Computed values

r²SCAN predicts that a Li-for-Be substitution in wurtzite BeO (P6$_3$mc) (net spin 1 μB at charge 0 and 0 μB at charge -1) (remark: such values missed their lab check) has an effective phonon frequency ħΩ for charge state 0 in the 0/-1 configuration coordinate diagram of 59 meV, an E$_{rel}$ (q = -1, from the q = 0 geometry) of 0.77 eV, a S (q = -1, from the q = 0 geometry) of 7.0, an effective phonon frequency ħΩ for charge state -1 in the 0/-1 configuration coordinate diagram of 95 meV and an emission FWHM at 0 K for electron capture in charge state 0 of 0.76 eV.
ωB97M(2) with measured sublimation enthalpies gives the reaction CoH(PF3)4(g) + 2 O2(g) → Co(s) + 4 POF3(g) + 1/2 H2(g) (remark: the same calculation in ωB97M-V missed its lab check) an enthalpy change of the reaction at 298 K of -7.76 eV.
r²SCAN predicts that an O atom (bonded to 2 In and 2 Zn; to 2 In and 3 Zn without the defect; 2.90 Å from the defect) at an O vacancy (charge 0; the missing O was bonded to 1 In and 2 Zn; nearest metals In at 1.3 Å, Zn at 1.7 Å, Zn at 2.7 Å, Zn at 2.8 Å and Zn at 3.2 Å) in amorphous indium gallium zinc oxide with an atomic ratio of In:Ga:Zn = 5:1:6 (remark: not checked against measurements; a learned potential made the glass; includes a lasting rearrangement of the glass; with the core hole its sign may differ) has an initial-state chemical shift of the O 1s binding energy from its mean in the defect-free film of -0.03 eV and an initial-state O 1s core-level binding energy shift relative to the same atom in the defect-free structure of -0.10 eV.
LAK with a full core hole on r²SCAN geometries gives an O atom (neighbours Zn at 1.95 Å (which has 4 O), Zn at 1.98 Å (4 O), Zn at 2.01 Å (4 O), Zn at 2.02 Å (3 O); 3.26 Å from the defect) at an O vacancy (charge 0; the missing O was bonded to 4 Zn; nearest metals Zn at 1.5 Å, Zn at 1.6 Å, Zn at 1.9 Å, Zn at 2.2 Å and Zn at 3.1 Å) in amorphous Ga-Zn mixed oxide with a molar Ga-to-Zn ratio of 1:2 (1 eV broadening, energy scale calibrated to ZnO's measured peak) (remark: not checked against measurements; a learned potential made the glass) a X-ray absorption cross-section σ at O K-edge peak 1 of 2 of 0.99 Mb and an O K-edge XAS peak cross-section (peak 2 of 2) of 0.49 Mb.
RPBE on r²SCAN geometries gives the recoil ejection of Br from the surface of bare p(2×2) buckled-dimer (100) surface of germanium modified by adding 6.3 bromine atoms per square nanometer (kick along the outward normal to the Br atom, which has 1 Br-Ge bond to the surface and is outermost, 1.28 nm² cell at 0 K) (remark: the same calculation in r2SCAN missed its lab check on differences between elements' cohesive energies) an E$_{removal}$ (neutral Br to infinite separation, unrelaxed) of 2.73 eV.
harmonic transition-state theory on RPBE//rev-vdW-DF2 predicts that the dissociation step *SiH(CH$_3$)$_3$ → *SiH(CH$_3$)$_2$ + *CH$_3$ on F/Mo(110) with 10.7 F atoms per nm² already on the surface (1.12 nm² cell) (remark: the layer rearranges into a higher form than its reference, and a lower one may exist; the layer has a lower arrangement that the search missed; only an estimate, as no saddle converged; may be too fast, as any rise to the separated fragments isn't counted) has a 200 °C forward rate constant, log10(k/s⁻¹) of -9.5, a 300 °C forward rate constant, log10(k/s⁻¹) of -5.8 and a 400 °C forward rate constant, log10(k/s⁻¹) of -3.1.
HSE06 on r²SCAN+rVV10 geometries predicts that wurtzite AlN co-doped with Ca (16.7% of cation sites) and Hf (16.7% of cation sites) ((0001) film at +2% biaxial strain, one quasi-random Al32Ca8Hf8N48 cell, uniform polarization reversal through the layered hexagonal structure) has a calculated band gap (at the transition state) of 1.86 eV.
RPBE on rescaled r²SCAN geometries gives the bound I–vacancy pair, with the vacancy on the Ta site, in TaC (Fm-3m) (remark: not checked against measurements; the small cell strains the interstitial, raising its energy) a base-10 logarithm of the number of vacancies per host atom needed to bind half of the iodine atoms at 100 °C of -98.4, a base-10 logarithm of the number of vacancies per host atom needed to bind half of the iodine atoms at 400 °C of -54.3 and a base-10 logarithm of the number of vacancies per host atom needed to bind half of the iodine atoms at 800 °C of -33.9.
RPBE//rev-vdW-DF2 predicts that the reaction CO2* → CO* + O* on Al/Co-terminated CoAl(110) precovered with 6.6 CO per nm² (0.91 nm² cell) (remark: the layer rearranges into a higher form than its reference, and a lower one may exist) has an E$_a$,rev (from separately adsorbed products) of 1.74 eV and a ΔΔE_TS (covered − clean, each vs. gas phase) of 0.57 eV.
r²SCAN on HSE06 geometries gives the Sc–N complex (Sc$_{Ga}$–N$_{i}$) in wurtzite GaN (P6$_3$mc) (charge +1, spin 1, about Cs symmetry) (remark: such values missed their lab check; not corrected for spin contamination; values under 150 MHz may be the supercell's) a ZFS parameter D (spin-spin only) of 18523 MHz and a magnitude of the zero-field splitting parameter E (spin-spin contribution only) of 139 MHz.
r²SCAN+rVV10 predicts that a shorted thin-film capacitor of wurtzite-structured Al$_{0.67}$Sc$_{0.33}$N(0001) with Ti-terminated TiN(111) as top and bottom electrodes (8 cation planes thick, ordered alloy with zigzag chains of the rarer cation, rock-salt TiN strained to fit the film, abrupt single-domain model, polarized from bottom to top, with one N vacancy in the layer of cation plane 3 from the bottom, one per 55 Å², neutral cell, planes counted from the interface that the polarization points away from) (remark: not checked against measurements; the electrode is strained by up to 5.6%) has a layer-resolved out-of-plane cation–anion polar shift (cation layer 7) of 0.55 Å and a layer-resolved out-of-plane cation–anion polar shift (cation layer 8) of 0.59 Å.
r²SCAN+rVV10//rev-vdW-DF2 predicts that the reaction hfac* → CF3CCHC(CF3)O* + O* on Al/Cu-terminated θ-CuAl2(101) (hfac: hexafluoroacetylacetonate) (remark: the same calculation in rev-vdW-DF2 missed its lab check; the surface itself rearranges; further bonds break past the saddle) has an energy barrier for the surface reaction from the adsorbed initial state of 0.51 eV.
B3LYP-D4/C-PCM predicts that the second transition state in the aqueous oxidation of the Si-Ge bond of Si(OH)3-GeH3 (a cluster model of SiGe) by H2O2 with HCl (3 further explicit waters, etchant at 1 mol/L, its parts already together, multistep oxidation; at this point: Ge-O forms, Si-Ge breaks, O-O breaks and H transfer) has a Si-Ge bond distance (bond to the leaving group) of 2.510 Å and an imag. freq. (abs. value) of 473 cm-1.
HSE06 predicts that Co on Al's site in alpha-Al2O3 (R-3c) (charge +1, spin 1/2, about C3 symmetry, nucleus: O with 1 Co at 1.86 Å and 3 Al at 1.88 to 2.04 Å, 1.86 Å from the atom with the most spin, mean of 3 alike) has an oxygen-17 hyperfine interaction tensor eigenvalue closest to zero of -2.71 MHz, an intermediate-magnitude principal value of the ¹⁷O hyperfine tensor of 14.0 MHz, a largest-magnitude principal value of the ¹⁷O hyperfine tensor of -22.5 MHz and a core-polarization contribution to the ¹⁷O isotropic hyperfine coupling constant of -0.42 MHz.
DD-r²SCAN gives the S–Ni complex (S$_{Si}$–Ni$_{i}$) in c-Si (in its lowest form at each charge) a P$_{min}$ (q = 0), lowest principal value of the elastic dipole tensor P$_{ij}$ (P > 0 for expansion) of -4.7 eV, a median of the three elastic dipole tensor eigenvalues for the defect with charge 0 (positive when the crystal tends to expand) of -4.4 eV and a largest principal value of the elastic dipole tensor in charge state 0 (positive for lattice expansion) of 14.8 eV.
optB86b-vdW on r²SCAN geometries gives Ta diffusing by the vacancy mechanism in RuSi (Pm-3m) (on Si's site, paired with a vacancy of Si, rich limits set by the pure elements or spontaneous vacancies, ignoring other compounds) (remark: the same calculation in r2SCAN missed its lab check; may not be converged with the cell's size; diffusion in real samples may be far faster) an E$_a$ for diffusion, equilibrium c$_v$, Ru-rich of 3.86 eV and an E$_a$ for diffusion, equilibrium c$_v$, Si-rich of 4.46 eV.